Simulation summary

Task: estimate the HSE06 result for a Cs-site vacancy in CsTaB2O6 (space group #31) (remark: further charges may be stable).
Answer: transition level above valence band (0/-1) 0.95 eV and transition level below conduction band (0/-1) 3.99 eV

Task: estimate the r²SCAN result for the (110) surface of Hf3NbO (space group Pm-3m) (ending in HfNbO over 2 Hf and, on the other side, ending in 2 Hf over HfNbO).
Answer: mean surface energy 2.26 J/m² and mean tensile surface stress averaged over directions 2.0 N/m